Computed values

Ge1 O15 Sn12 Sr4 [P3] by DFT-HSE06 -> E<sub>form</sub> -1.46 eV per atom
Cl1 F1 H1 O3 Y3 [P-3m1] by r²SCAN+rVV10 -> E<sub>form</sub> -3.39 eV per atom
Ag1 Ca1 Mo2 O8 [P2<sub>1</sub>] by r²SCAN+U -> E<sub>form</sub> -1.97 eV per atom
Ir1 Ni1 P6 [Pmmn] by DFT-r2SCAN -> E<sub>form</sub> -0.51 eV per atom
Al3 In1 P4 [Pmc2<sub>1</sub>] by DFT-r2SCAN -> E<sub>form</sub> -0.65 eV per atom
Ga7 O12 Rh1 [P-1] by DFT-HSE06 -> E<sub>form</sub> -1.83 eV per atom
B8 Ga3 O24 Ru4 Sn1 [P-1] by DFT-r2SCAN -> E<sub>form</sub> -2.00 eV per atom
O4 Pb1 Rb4 [P-1] by DFT-r2SCAN -> E<sub>form</sub> -1.36 eV per atom
Al2 Ge2 Re1 W1 [P4mm] by DFT (LDA) -> E<sub>form</sub> -0.19 eV per atom
Ca2 Pb4 S7 Sr1 [I4/mmm] by r²SCAN+rVV10 -> E<sub>form</sub> -1.43 eV per atom
Cr1 O3 Rh1 [R-3] by DFT-HSE06 -> E<sub>form</sub> -1.60 eV per atom
SrNiGa2Ge [I4mm] by DFT-r2SCAN -> E<sub>form</sub> -0.50 eV per atom